DFT results

Task: estimate the GGA-PBEsol result for a (100)-cut slab of CoRh2Se6 (ca. 9 Å thick, in the ordered crystal's own setting) (remark: doubtful: the average over energy may be far from the value at the Fermi level itself, and can even change the other way).
Answer: density of states within about 0.2 eV of the Fermi level 0.655 states/eV per atom

Task: estimate the HISS+SOC result for Nb5V (C2/m, no. 12).
Answer: density of states within about 0.2 eV of the Fermi level 1.252 states/eV per atom

Task: estimate the HSE06 result for Cu2La3Sn2 (100) (Immm, no. 71) (4.4 Å thick film).
Answer: density of states within about 0.2 eV of the Fermi level 0.479 states/eV per atom, spin polarisation near the Fermi level 43.21 % and largest spin moment on one atom 0.083 μB

Task: estimate the r²SCAN result for Rh8W (110) (I4/mmm, no. 139) (11.4 Å thick film).
Answer: density of states within about 0.2 eV of the Fermi level 1.144 states/eV per atom

Q: What does GGA-PBEsol give for Pd5Pt (11-20) (P-6m2, no. 187) (8.2 Å thick film)?
A: The density of states within about 0.2 eV of the Fermi level is 2.297 states/eV per atom.

Task: estimate the GGA-PBEsol result for AlCaGa2Mg (100) (I-4m2, no. 119) (8.5 Å thick film) (remark: doubtful).
Answer: density of states within about 0.2 eV of the Fermi level 0.411 states/eV per atom

Task: estimate the GGA-PBEsol result for the (100) surface of Cu8P (I4/mmm) (7.6 Å film).
Answer: density of states within about 0.2 eV of the Fermi level 0.241 states/eV per atom

Task: estimate the HSE12 result for the (101) surface of CuInSn (P42/mmc) (14.6 Å film) (remark: doubtful).
Answer: density of states within about 0.2 eV of the Fermi level 0.297 states/eV per atom

Q: What does GGA-PBEsol give for LaNbSi3 (11-20) (P6_3/mmc, no. 194) (6.2 Å thick film)?
A: The density of states within about 0.2 eV of the Fermi level is 0.610 states/eV per atom.

Task: estimate the optB86b-vdW result for IrSnSrZn (11-20) (R3m, no. 160) (8.8 Å thick film).
Answer: density of states within about 0.2 eV of the Fermi level 0.441 states/eV per atom

Q: What does HISS give for a (10-10)-cut slab of PSe2Y3 (parent-cubic {211} orientation, with a thickness of about 14 Å)?
A: The density of states within about 0.2 eV of the Fermi level is 0.299 states/eV per atom.

Q: What does mBEEF give for Mo2V3W3 (100) (Immm, no. 71) (7.7 Å thick film)?
A: The density of states within about 0.2 eV of the Fermi level is 0.968 states/eV per atom.

Q: What does r2SCAN+SOC give for CaGa2Pt2Sc (P-3m1, no. 164)?
A: The density of states within about 0.2 eV of the Fermi level is 0.496 states/eV per atom.

Task: estimate the HSE06 result for HfN2Sc (11-20) (R-3m, no. 166) (4.8 Å thick film).
Answer: density of states within about 0.2 eV of the Fermi level 0.391 states/eV per atom

Task: estimate the BEEF-vdW result for the (110) surface of MgSc3In (Cmcm) (9.1 Å film).
Answer: density of states within about 0.2 eV of the Fermi level 1.559 states/eV per atom

Q: What does HSE06 give for MoTa2 (100) (C2/m, no. 12) (12.0 Å thick film) (remark: doubtful)?
A: The density of states within about 0.2 eV of the Fermi level is 0.848 states/eV per atom.